## MgCdO2 in Pna2_1, no. 33, temperature: 300
derived from AMSET without the carriers' screening of phonons (r2SCAN's bands fitted to HSE06's, with spin-orbit coupling), and from the phonons' Boltzmann equation (r2SCAN) results
peak n-type ZT at 900 K with the lattice thermal conductivity scaled from 300 K: 0.075

## Cd3ZnS4 in P-43m
derived from AMSET without the carriers' screening of phonons (r2SCAN's bands fitted to HSE06's, with spin-orbit coupling), and from the phonons' Boltzmann equation (r2SCAN+rVV10) results
peak n-type ZT at 900 K with the lattice thermal conductivity scaled from 300 K: 0.153

## CaBiO3 in R3, no. 146
derived from AMSET without the carriers' screening of phonons (r2SCAN's bands fitted to HSE06's, with spin-orbit coupling), and from the phonons' Boltzmann equation (r2SCAN) results
peak n-type ZT at 900 K with the lattice thermal conductivity scaled from 300 K: 0.0286

## SnWO4 (tin tungstate) in Pnna, no. 52
derived from AMSET without the carriers' screening of phonons (r2SCAN's bands fitted to HSE06's, with spin-orbit coupling), and from the phonons' Boltzmann equation (r2SCAN) results
peak n-type ZT at 900 K with the lattice thermal conductivity scaled from 300 K: 0.266

## zircon scandium vanadate
derived from AMSET without the carriers' screening of phonons (r2SCAN's bands fitted to HSE06's, with spin-orbit coupling), and from the phonons' Boltzmann equation (r2SCAN) results
peak n-type ZT at 900 K with the lattice thermal conductivity scaled from 300 K: 0.143

## stannite-type silver zinc tin sulfide
derived from AMSET without the carriers' screening of phonons (r2SCAN's bands fitted to HSE06's, with spin-orbit coupling), and from the phonons' Boltzmann equation (r2SCAN+rVV10) results
peak n-type ZT at 900 K with the lattice thermal conductivity scaled from 300 K: 0.892

## Cu2InAlSe2S2 in C2, no. 5
derived from AMSET without the carriers' screening of phonons (r2SCAN's bands fitted to HSE06's, with spin-orbit coupling), and from the phonons' Boltzmann equation (r2SCAN) results
peak n-type ZT at 900 K with the lattice thermal conductivity scaled from 300 K: 0.362

## Zn2HfO4 in C2/m, no. 12
derived from AMSET without the carriers' screening of phonons (r2SCAN's bands fitted to HSE06's, with spin-orbit coupling), and from the phonons' Boltzmann equation (r2SCAN) results
peak n-type ZT at 900 K with the lattice thermal conductivity scaled from 300 K: 0.0481